Computed values

Within r2SCAN+rVV10, orthorhombic Ga₂B₂N₃As in Pmm2 (remark: doubtful) is found to have a direction-averaged hole mass mh (harmonic mean) of 1.407 m_0. Within PBE, hexagonal Ca₂GeO₄ in P6₃mc (remark: doubtful) is found to have a direction-averaged hole mass mh (harmonic mean) of 1.863 m_0. monoclinic MgGeO₃ in C2/m was studied in GLLB-SC (remark: doubtful), where its direction-averaged hole mass mh (harmonic mean) equals 3.573 m_0. rhombohedral K₂TaNbO₆ in R3m (under biaxial strain of +1.5% in the (0001) plane) was studied in RPBE (remark: doubtful), where its direction-averaged hole mass mh (harmonic mean) equals 1.683 m_0. tetragonal PbSnTi₂O₆ in P4/mmm was studied in PBEsol, where its direction-averaged hole mass mh (harmonic mean) equals 0.391 m_0. Al8Se5S3 in Pm (+2.4% biaxial strain in the (001) plane) was studied in GLLB-SC, where its direction-averaged hole mass mh (harmonic mean) equals 0.551 m_0. Within PBEsol, rhombohedral La₂FeAlO₆ in R3̄ (uniaxial strain ∥ [11̄00]: +1.2%) (remark: doubtful) is found to have a direction-averaged hole mass mh (harmonic mean) of 1.760 m_0. rhombohedral InAlO₃ in R3 (under biaxial strain of +0.75% in the (0001) plane) was studied in PBEsol (remark: doubtful), where its direction-averaged hole mass mh (harmonic mean) equals 2.748 m_0.